* ScBiS2 (C2/c): r2SCAN meta-GGA (remark: without LO-TO splitting) ω_max(Γ) 355 cm^-1